Calculated properties

* Hf4ZrS8Te2, freestanding sheet: MS0 CBM depth below vacuum 4.97 eV